First-principles data

[r2SCAN+D3(BJ)-ATM] Zr3TaN2 (space group Cmcm, orthorhombic): density of states within about 0.4 eV of the Fermi level = 0.404 states/eV per atom